DFT results

r2SCAN meta-GGA gives an In atom (neighbours O at 2.10, 2.13, 2.14, 2.28 and 2.37 Å; H at 1.91 Å; nearest metal Ga at 3.04 Å; 1.91 Å from the defect) at an O vacancy holding one H (charge -1; as H on metal; the missing O was bonded to 3 In and 1 Zn; nearest metals In at 2.2 Å, In at 2.2 Å, Zn at 2.3 Å, In at 2.3 Å and Ga at 3.2 Å) in amorphous phase of In-Ga-Zn-O with 4:2:3 cation stoichiometry (remark: not checked against measurements; a learned potential made the glass; it may ionize in a larger cell; metals trap two of the electrons, and in HSE06 such forms are almost never as stable as charge +1; without the cell's charged background, about 0.2 eV higher per unit of positive charge; with the core hole its sign may differ) an initial-state In 1s binding-energy shift (relative to its element's mean in the defect-free film) of 0.34 eV and an initial-state In 1s binding-energy shift (relative to the same atom without the defect) of 0.30 eV.
r2SCAN meta-GGA gives an In atom (with a share of the trapped electrons; neighbours O at 2.17, 2.18, 2.18 and 2.24 Å; nearest metal Ga at 2.62 Å; 3.84 Å from the defect) at interstitial H (charge -1; as a hydroxyl; nearest metals Ga at 2.6 Å, Ga at 2.7 Å, Zn at 2.8 Å, In at 2.9 Å and In at 3.0 Å) in low-density non-crystalline InGaZnO4 (mass density 5.53 g/cm³) (remark: not checked against measurements; a learned potential made the glass; metals trap two of the electrons, and in HSE06 such forms are almost never as stable as charge +1; includes a lasting rearrangement of the glass; without the cell's charged background, about 0.2 eV higher per unit of positive charge; with the core hole its sign may differ) an initial-state In 1s binding-energy shift (relative to its element's mean in the defect-free film) of -0.02 eV and an initial-state In 1s binding-energy shift (relative to the same atom without the defect) of 0.50 eV.
r2SCAN meta-GGA predicts that an In atom (bonded to 6 O; 3.80 Å from the defect) at interstitial H (charge +1; as a hydroxyl; nearest metals In at 2.4 Å, In at 2.6 Å, In at 2.7 Å, In at 2.7 Å and Ga at 2.9 Å) in amorphous In-Ga oxide (In:Ga = 2:1) (remark: not checked against measurements; a learned potential made the glass; without the cell's charged background, about 0.2 eV higher per unit of positive charge; with the core hole its sign may differ) has an initial-state In 1s binding-energy shift (relative to its element's mean in the defect-free film) of 0.13 eV and an initial-state In 1s binding-energy shift (relative to the same atom without the defect) of 0.07 eV.
r2SCAN meta-GGA predicts that an In atom (bonded to 5 O; 3.82 Å from the defect) at an O vacancy (charge 0; the missing O was bonded to 3 In and 1 Ga; nearest metals Ga at 1.8 Å, In at 2.0 Å, In at 2.4 Å, In at 2.5 Å and Ga at 3.5 Å) in amorphous phase of In-Ga-Zn-O with 2:1:2 cation stoichiometry (remark: not checked against measurements; a learned potential made the glass; with the core hole its sign may differ) has an initial-state In 1s binding-energy shift (relative to its element's mean in the defect-free film) of -0.16 eV and an initial-state In 1s binding-energy shift (relative to the same atom without the defect) of -0.16 eV.
r2SCAN meta-GGA predicts that an In atom (with a share of the trapped electrons; neighbours O at 2.25, 2.30, 2.35, 2.56 and 2.64 Å; nearest metal Zn at 2.84 Å; 3.27 Å from the defect) at interstitial H (charge -1; as a hydroxyl; nearest metals Ga at 2.3 Å, Zn at 2.6 Å, Ga at 2.7 Å, Zn at 2.9 Å and Zn at 3.3 Å) in amorphous phase of In-Ga-Zn-O with 1:3:2 cation stoichiometry (remark: not checked against measurements; a learned potential made the glass; metals trap two of the electrons, and in HSE06 such forms are almost never as stable as charge +1; without the cell's charged background, about 0.2 eV higher per unit of positive charge; with the core hole its sign may differ) has an initial-state In 1s binding-energy shift (relative to its element's mean in the defect-free film) of 0.25 eV and an initial-state In 1s binding-energy shift (relative to the same atom without the defect) of 0.20 eV.
r2SCAN meta-GGA predicts that an In atom (bonded to 5 O; 3.60 Å from the defect) at an O vacancy (charge 0; the missing O was bonded to 3 In; nearest metals In at 1.4 Å, In at 2.1 Å, In at 2.2 Å, In at 3.2 Å and In at 3.6 Å) in amorphous In-Ga-Zn oxide (In:Ga:Zn = 10:1:1) (remark: not checked against measurements; a learned potential made the glass; with the core hole its sign may differ) has an initial-state In 1s binding-energy shift (relative to its element's mean in the defect-free film) of 0.17 eV and an initial-state In 1s binding-energy shift (relative to the same atom without the defect) of 0.09 eV.
r2SCAN meta-GGA predicts that an In atom (bonded to 5 O; 2.58 Å from the defect) at interstitial H (charge +1; as a hydroxyl; nearest metals In at 2.6 Å, In at 2.6 Å, In at 2.9 Å, In at 3.0 Å and In at 3.2 Å) in amorphous form of In2O3 (remark: not checked against measurements; a learned potential made the glass; without the cell's charged background, about 0.2 eV higher per unit of positive charge; with the core hole its sign may differ) has an initial-state In 1s binding-energy shift (relative to its element's mean in the defect-free film) of -0.02 eV and an initial-state In 1s binding-energy shift (relative to the same atom without the defect) of 0.24 eV.
r2SCAN meta-GGA predicts that an In atom (bonded to 6 O; to 5 O without the defect; 3.90 Å from the defect) at an O vacancy (charge 0; the missing O was bonded to 1 In and 3 Zn; nearest metals Zn at 1.8 Å, Zn at 1.8 Å, Zn at 1.8 Å, In at 2.2 Å and Zn at 3.1 Å) in a-In-Zn-O (cation ratio In:Zn = 1:3) (remark: not checked against measurements; a learned potential made the glass; includes a lasting rearrangement of the glass; with the core hole its sign may differ) has an initial-state In 1s binding-energy shift (relative to its element's mean in the defect-free film) of 0.16 eV and an initial-state In 1s binding-energy shift (relative to the same atom without the defect) of -0.06 eV.
r2SCAN meta-GGA gives an In atom (with a share of the trapped electrons; neighbours O at 2.12, 2.12, 2.17 and 2.21 Å; nearest metal Ga at 2.83 Å; 1.94 Å from the defect) at an O vacancy (charge 0; the missing O was bonded to 1 In, 2 Ga and 1 Zn; nearest metals Ga at 1.5 Å, In at 1.9 Å, Zn at 2.0 Å, Ga at 2.4 Å and In at 3.2 Å) in amorphous In-Ga-Zn oxide (In:Ga:Zn = 2:1:3) (remark: not checked against measurements; a learned potential made the glass; with the core hole its sign may differ) an initial-state In 1s binding-energy shift (relative to its element's mean in the defect-free film) of 0.11 eV and an initial-state In 1s binding-energy shift (relative to the same atom without the defect) of 0.18 eV.
r2SCAN meta-GGA gives an In atom (with a share of the trapped electrons; neighbours O at 2.14, 2.24, 2.37, 2.41 and 2.47 Å; nearest metal In at 2.72 Å; 2.52 Å from the defect) at an O vacancy holding one H (charge -1; as H on metal; the missing O was bonded to 2 In and 2 Ga; nearest metals Ga at 1.9 Å, Ga at 2.4 Å, In at 2.5 Å, In at 2.6 Å and In at 2.7 Å) in amorphous In-Ga oxide (In:Ga = 1:2) (remark: not checked against measurements; a learned potential made the glass; metals trap two of the electrons, and in HSE06 such forms are almost never as stable as charge +1; without the cell's charged background, about 0.2 eV higher per unit of positive charge; with the core hole its sign may differ) an initial-state In 1s binding-energy shift (relative to its element's mean in the defect-free film) of 0.54 eV and an initial-state In 1s binding-energy shift (relative to the same atom without the defect) of 0.29 eV.
r2SCAN meta-GGA gives an In atom (bonded to 6 O; 3.72 Å from the defect) at interstitial H (charge -1; as H on metal; nearest metals Zn at 1.6 Å, In at 1.9 Å, In at 2.9 Å, Zn at 3.1 Å and In at 3.5 Å) in a-In-Zn-O (cation ratio In:Zn = 5:1) (remark: not checked against measurements; a learned potential made the glass; usually not the lowest form at this charge; without the cell's charged background, about 0.2 eV higher per unit of positive charge; with the core hole its sign may differ) an initial-state In 1s binding-energy shift (relative to its element's mean in the defect-free film) of 0.04 eV and an initial-state In 1s binding-energy shift (relative to the same atom without the defect) of -0.24 eV.
r2SCAN meta-GGA gives an In atom (with a share of the trapped electrons; neighbours O at 2.16, 2.18, 2.18 and 2.59 Å; nearest metal Zn at 3.03 Å; 2.01 Å from the defect) at an O vacancy (charge 0; the missing O was bonded to 2 In and 1 Zn; nearest metals In at 2.0 Å, Zn at 2.1 Å, In at 2.6 Å, In at 2.7 Å and Ga at 3.4 Å) in amorphous phase of In-Ga-Zn-O with 3:1:1 cation stoichiometry (remark: not checked against measurements; a learned potential made the glass; it may ionize in a larger cell; with the core hole its sign may differ) an initial-state In 1s binding-energy shift (relative to its element's mean in the defect-free film) of 0.44 eV and an initial-state In 1s binding-energy shift (relative to the same atom without the defect) of 0.43 eV.
r2SCAN meta-GGA predicts that an In atom (bonded to 5 O; 2.66 Å from the defect) at interstitial H (charge -1; as a hydroxyl; nearest metals Ga at 2.4 Å, In at 2.6 Å, In at 2.7 Å, Zn at 3.3 Å and In at 3.6 Å) in amorphous In-Ga-Zn oxide (In:Ga:Zn = 3:1:2) (remark: not checked against measurements; a learned potential made the glass; it may ionize in a larger cell; metals trap two of the electrons, and in HSE06 such forms are almost never as stable as charge +1; without the cell's charged background, about 0.2 eV higher per unit of positive charge; with the core hole its sign may differ) has an initial-state In 1s binding-energy shift (relative to its element's mean in the defect-free film) of -0.06 eV and an initial-state In 1s binding-energy shift (relative to the same atom without the defect) of -0.21 eV.
r2SCAN meta-GGA predicts that an In atom (with a share of the trapped electrons; neighbours O at 2.15, 2.21, 2.24 and 2.35 Å; nearest metal Ga at 2.71 Å; 4.44 Å from the defect) at an O vacancy holding one H (charge -1; as H on metal; the missing O was bonded to 2 In and 2 Ga; nearest metals Ga at 1.8 Å, Ga at 2.2 Å, In at 2.3 Å, In at 2.3 Å and Ga at 3.4 Å) in amorphous In-Ga-Zn oxide (In:Ga:Zn = 4:1:1) (remark: not checked against measurements; a learned potential made the glass; the structure isn't a minimum in HSE06; it may ionize in a larger cell; metals trap two of the electrons, and in HSE06 such forms are almost never as stable as charge +1; without the cell's charged background, about 0.2 eV higher per unit of positive charge; with the core hole its sign may differ) has an initial-state In 1s binding-energy shift (relative to its element's mean in the defect-free film) of 0.40 eV and an initial-state In 1s binding-energy shift (relative to the same atom without the defect) of 0.29 eV.
r2SCAN meta-GGA gives an In atom (bonded to 6 O; 3.51 Å from the defect) at interstitial H (charge -1; as a hydroxyl; nearest metals Ga at 2.5 Å, In at 2.6 Å, In at 2.8 Å, In at 2.9 Å and In at 3.0 Å) in a-In-Ga-O (cation ratio In:Ga = 1:1) (remark: not checked against measurements; a learned potential made the glass; metals trap two of the electrons, and in HSE06 such forms are almost never as stable as charge +1; includes a lasting rearrangement of the glass; without the cell's charged background, about 0.2 eV higher per unit of positive charge; with the core hole its sign may differ) an initial-state In 1s binding-energy shift (relative to its element's mean in the defect-free film) of -0.18 eV and an initial-state In 1s binding-energy shift (relative to the same atom without the defect) of 0.01 eV.
r2SCAN meta-GGA predicts that an In atom (bonded to 5 O; 3.88 Å from the defect) at an O vacancy holding one H (charge +1; as H on metal; the missing O was bonded to 1 In, 1 Ga and 1 Zn; nearest metals Ga at 1.7 Å, Zn at 1.9 Å, In at 2.9 Å, Zn at 3.5 Å and Ga at 3.5 Å) in amorphous phase of In-Ga-Zn-O with 1:2:1 cation stoichiometry (remark: not checked against measurements; a learned potential made the glass; includes a lasting rearrangement of the glass; without the cell's charged background, about 0.2 eV higher per unit of positive charge; with the core hole its sign may differ) has an initial-state In 1s binding-energy shift (relative to its element's mean in the defect-free film) of 0.36 eV and an initial-state In 1s binding-energy shift (relative to the same atom without the defect) of 0.01 eV.
r2SCAN meta-GGA predicts that an In atom (bonded to 3 O and 1 H; to 4 O without the defect; 1.80 Å from the defect) at an O vacancy holding two H (charge +2; as one H on metal and a hydroxyl; the missing O was bonded to 1 In, 1 Ga and 2 Zn; nearest metals In at 2.0 Å, Zn at 2.2 Å, Zn at 2.4 Å, Ga at 2.6 Å and Zn at 3.5 Å) in amorphous In-Ga-Zn oxide (In:Ga:Zn = 1:1:2) (remark: not checked against measurements; a learned potential made the glass; includes a lasting rearrangement of the glass; without the cell's charged background, about 0.2 eV higher per unit of positive charge; with the core hole its sign may differ) has an initial-state In 1s binding-energy shift (relative to its element's mean in the defect-free film) of 0.76 eV and an initial-state In 1s binding-energy shift (relative to the same atom without the defect) of 0.29 eV.
r2SCAN meta-GGA gives an In atom (bonded to 5 O; to 6 O without the defect; 3.69 Å from the defect) at interstitial H (charge -1; as a hydroxyl; nearest metals Zn at 2.6 Å, Ga at 2.6 Å, In at 2.8 Å, Ga at 2.9 Å and Zn at 3.3 Å) in amorphous In-Ga-Zn oxide (In:Ga:Zn = 3:2:1) (remark: not checked against measurements; a learned potential made the glass; metals trap two of the electrons, and in HSE06 such forms are almost never as stable as charge +1; includes a lasting rearrangement of the glass; without the cell's charged background, about 0.2 eV higher per unit of positive charge; with the core hole its sign may differ) an initial-state In 1s binding-energy shift (relative to its element's mean in the defect-free film) of 0.08 eV and an initial-state In 1s binding-energy shift (relative to the same atom without the defect) of 0.18 eV.
r2SCAN meta-GGA predicts that an In atom (bonded to 5 O; 2.21 Å from the defect) at an O vacancy (charge +2; the missing O was bonded to 2 In and 1 Zn; nearest metals In at 2.2 Å, Zn at 2.4 Å, In at 2.4 Å, In at 3.1 Å and Zn at 3.2 Å) in amorphous In-Ga-Zn oxide (In:Ga:Zn = 2:1:1) (remark: not checked against measurements; a learned potential made the glass; without the cell's charged background, about 0.2 eV higher per unit of positive charge; with the core hole its sign may differ) has an initial-state In 1s binding-energy shift (relative to its element's mean in the defect-free film) of 0.26 eV and an initial-state In 1s binding-energy shift (relative to the same atom without the defect) of 0.26 eV.